Simulation summary

At the HISS level, a Ga dangling bond (backed by two As and one O) with added OH near the interface of Al2O3 on cation-terminated In0.5Ga0.5As(001) (interface 1 (cation-terminated upper (001) face of In₀.₅Ga₀.₅As under Al₂O₃), 0.4 Å into In₀.₅Ga₀.₅As) (remark: one site in one model; the site was built around H, so may be tight; a lower structure may be missing; not checked against measurements) shows a passivation reaction energy (negative if exothermic) exchanging atoms with O2 molecules and H2 molecules (Fermi level at mid-gap of In0.5Ga0.5As) of -3.34 eV and a passivation reaction energy (negative if exothermic) from H2O, releasing 1/2 H2 (Fermi level at mid-gap of In0.5Ga0.5As) of -0.58 eV.
According to r²SCAN, a Si dangling bond (backed by three Si, a model of the Pb1 centre) with added OH near the interface of Si(001)/SiO₂ interface (z = 0.7 Å into Si, with z = 0 at interface 2) (remark: one site in one model; the site was built around H, so may be tight; a lower structure may be missing; not checked against measurements) has a passivation reaction energy (negative if exothermic) exchanging atoms with O2 molecules and H2 molecules (Fermi level at mid-gap of Si) of -4.26 eV and a passivation reaction energy (negative if exothermic) from H2O, releasing 1/2 H2 (Fermi level at mid-gap of Si) of -1.78 eV.